Calculated properties

PtSn3S5Se3 (Pm) was studied in MACE-MPA-0+D3(BJ) (machine-learned potential), where its shear modulus (Hill average) equals 23.55 GPa, its Young's modulus (Hill average) equals 59.26 GPa and its Poisson's ratio (Hill average) equals 0.258.